Calculated properties

* low-cristobalite SiO2(101) with 4.9 F per nm², etch step (*O)SiF3 + Cl(g) → *O• + SiClF3(g) (Cl• breaking the last Si-O back bond, from the Si side; once the site has reacted with 2 HF), 1.63 nm² cell: transition-state theory on HSE06-D3(BJ)//r2SCAN+rVV10 (remark: this method missed its lab check on barriers; semilocal DFT tends to lower or remove radicals' barriers; without the halogen atom's spin-orbit coupling) log10 of the rate of crossing the barrier in s⁻¹ (from the gas at 1 Torr, per free site, 25 °C) -20.7, log10 of the rate of crossing the barrier in s⁻¹ (from the gas at 1 Torr, per free site, 250 °C) -10.1, log10 of the rate of crossing the barrier in s⁻¹ (from the gas at 1 Torr, per free site, 600 °C) -4.3
* H/Ge(110) surface, H-covered everywhere but the reaction site, reaction C2H4(g) → C2H4* (addition to dangling bonds; one C atom bonds to each site) at two top atoms that face each other across a trough (bare Ge and bare Ge), 1.36 nm² cell: transition-state theory on HSE06-D3(BJ)//r2SCAN+rVV10 (remark: r2SCAN+rVV10 missed its lab check on barriers) log10 of the rate of crossing the barrier in s⁻¹ (from the gas at 1 Torr, per free site, 300 °C) 4.6, log10 of the rate of crossing the barrier in s⁻¹ (from the gas at 1 Torr, per free site, 400 °C) 4.2, log10 of the rate of crossing the barrier in s⁻¹ (from the gas at 1 Torr, per free site, 500 °C) 3.9, log10 of the rate constant of crossing the barrier in s⁻¹ (from the adsorbed state, 300 °C) 10.6, log10 of the rate constant of crossing the barrier in s⁻¹ (from the adsorbed state, 400 °C) 11.0, log10 of the rate constant of crossing the barrier in s⁻¹ (from the adsorbed state, 500 °C) 11.2